When a neutral Ti vacancy defect (Vac(Ti)) in orthorhombic C2TaTi (#25) (supercell of 32 atoms) is calculated with DFT (PBE), the mean outward shift of the defect site's first shell of neighbours is 0.139 Å and the largest shift of a host atom is 0.405 Å.
We ran DFT (PBEsol) on the (001) surface of W2MoSi4Ge2 (C2) (20.1 Å film) (remark: doubtful: it includes the strain energy of another functional's geometry) and found that its surface energy is 1.73 J/m².
We ran DFT (PBE) on In2AlGa5O12 (P1) and found that its mean distance from Al to its 4 nearest neighbours is 1.952 Å.
We ran MACE-MPA-0 (machine-learned potential) on cubic Ba2NbO6Ru (#225) and found that its volume is 13.9 Å³ per atom.
When ZrVSi (P4/nmm) is calculated with PET-MAD-S 1.6 (machine-learned potential), the formation energy is -0.81 eV per atom.
We ran HSE06@PBE on a freestanding sheet of orthorhombic ordered In0.5Ga0.5Se (#31) (2L) and found that its electron affinity is 4.12 eV.
When a neutral Sb vacancy defect (Vac(Sb)) (site 2 of 3) in tetragonal AgCuLa2Sb4 (#115) (supercell of 32 atoms) is calculated with PBE+D3, the density of states within about 0.4 eV of the Fermi level is 0.273 states/eV per atom.
We ran PET-OMat-S (machine-learned potential) on SnSi3 (P3m1) and found that its formation energy is 0.15 eV per atom.
When a neutral Mo vacancy (site 1 of 2) in NbWMo2S8 (P3m1) (36-atom cell, from the pure elements) is calculated with PBE+D3(BJ), the formation energy is 6.90 eV.
We ran B3LYP on a neutral F vacancy defect (Vac(F)) (5-fold site) in cubic F8Li6Mg (#225) (supercell of 30 atoms) and found that its calculated widest gap near the Fermi level is 6.579 eV, its calculated gap between filled and empty levels is 2.277 eV, its net spin moment of the cell is 1 μB and its largest spin moment on one atom is 0.071 μB.
We ran DFT (r2SCAN) on a (100) film of IrTe2 (about 10 Å thick, with Se for the outermost Te) and found that its work function is 5.28 eV.
We ran r2SCAN+rVV10 on a freestanding sheet of 1T-titanium(IV) selenide (#164) (3L) and found that its density of states within about 0.2 eV of the Fermi level is 0.225 states/eV per atom.
When a neutral Al vacancy defect (Vac(Al)) in cubic AlLuNiRe (#216) (32-atom supercell, referenced to the pure elements) is calculated with DFT (PBE) (remark: doubtful: it includes the strain energy of another functional's geometry), the formation energy is 4.51 eV.
When a sheet of In2GaSe4 (P3m1) (2 layers) is calculated with PBE+D3(BJ), the density of states within about 0.2 eV of the Fermi level is 0.445 states/eV per atom.
When a N-for-S substitution (N(S)) (next to 3 Nb) in hexagonal MoNbS4 (#187) (25% N doping, +3% biaxial strain in the (0001) plane) is calculated with DFT (PBE), the density of states within about 0.4 eV of the Fermi level is 0.141 states/eV per atom.
When the (001) face of Al (aluminium) (film 22.2 angstroms in thickness) is calculated with DFT (PBE) (remark: doubtful: the k-mesh, or the interpolation on it, may be too coarse), the density of states within about 0.2 eV of the Fermi level is 0.439 states/eV per atom.